First-principles data

MoGeSi [I4mm], (110) surface, 6.9 Å film
functional: PBEsol
work function: 4.29 eV

trigonal AlInScN₃(112̄0) slab [P3m1], 4.7 Å slab
functional: PBEsol
work function: 4.39 eV

trigonal Si₂CGe(112̄0) slab [P3m1], 10.4 Å slab
functional: PBE
work function: 4.31 eV

hexagonal MoW₂N₃(101̄0) slab [P6̄2m], 8.6 Å slab
functional: r2SCAN
work function: 4.64 eV

orthorhombic NiPtGe₂(100) slab [Pmn2₁], 7.1 Å slab
functional: PBEsol
work function: 4.56 eV

B20 RuSi(001) slab, 21.3 Å slab
functional: HSE06
work function: 4.76 eV

orthorhombic Ti₈CN₃(100) slab [Cmmm], 3.5 Å slab
functional: LDA
work function: 3.13 eV

orthorhombic VTa(100) slab [Cmmm], 8.0 Å slab
functional: PBEsol
work function: 3.79 eV

rhombohedral FeMnP₂Te₆ [R3], nanosheet, 2L
functional: r2SCAN+rVV10
remark: doubtful
work function: 4.71 eV

V3Ga [Cmmm], (010) surface, 6.2 Å film
functional: PW91
work function: 4.24 eV

hexagonal CrNbGe(101̄0) slab [P6̄2m], 11.6 Å slab
functional: revPBE
remark: doubtful
work function: 3.90 eV

InPN2 [P3m1], sheet, 1 layer
functional: LDA
remark: doubtful
work function: 5.13 eV

Pt₃Ti, film, in (111) orientation,, ca. 9 Å thick, outermost platinum exchanged for nickel
functional: PBEsol
work function: 4.74 eV

orthorhombic VScGe₂Si₂(010) slab [Amm2], 3.6 Å slab
functional: PBE
work function: 3.93 eV

monoclinic MoFeSi₂(001) slab [P2₁], 4.7 Å slab
functional: vdW-DF-C09
work function: 3.87 eV

orthorhombic RhGe(001) slab [Pnma], 9.7 Å slab
functional: rev-vdW-DF2
work function: 4.72 eV

LaAg₂Mg, film, in (110) orientation,, thickness ≈ 10 Å, indices referred to the ordered cell
functional: PBE
work function: 2.70 eV

high-temperature Ir₂LaSi₂(100) slab, 8.4 Å slab
functional: LDA
work function: 4.27 eV

orthorhombic FeSb₂(001) slab [Pnnm], 8.3 Å slab
functional: PBE
work function: 4.29 eV

Ti3Nb2N5 [Immm], (001) surface, 15.2 Å film
functional: PBEsol
work function: 3.53 eV

Hf3C2N [I4/mmm], (001) surface, 13.7 Å film
functional: PBEsol
work function: 3.28 eV

rhombohedral BiInPCl [R3m], nanosheet, 2L
functional: LDA
remark: doubtful
work function: 5.71 eV

3R-NbS2 [R3m], sheet, 1 layer
functional: rev-vdW-DF2
work function: 6.24 eV

orthorhombic NbTi₂CN₂(001) slab [Immm], 18.3 Å slab
functional: PBE
work function: 3.19 eV

monoclinic BaN₂(010) slab [C2/c], 6.5 Å slab
functional: PBEsol
work function: 2.02 eV

TiN(110) slab, 8.9 Å slab
functional: PW91
work function: 2.77 eV
expt.: TiN (Fm-3m): work function = 3.74 eV (approximate value)

AlB2-type MoB₂(101̄1) slab, 10.2 Å slab
functional: LDA
work function: 5.21 eV

trigonal CoNiS₂(101̄0) slab [P3̄m1], 8.7 Å slab
functional: PBEsol
work function: 5.33 eV

Ta, film, in (110) orientation,, ca. 14 Å thick, outermost tantalum exchanged for titanium
functional: r2SCAN
remark: doubtful
work function: 3.91 eV

tetragonal Hf₅CN₄(001) slab [I4/m], 4.6 Å slab
functional: PBE
work function: 2.76 eV

Sn3PtTe8 [P-3m1], (10-10) surface, 7.4 Å film
functional: PBE
work function: 4.80 eV

hexagonal CrSi(112̄0) slab [P6₃/mmc], 4.2 Å slab
functional: LDA
work function: 4.95 eV
expt.: CrSi (P213): work function = 3.47 eV (298 K)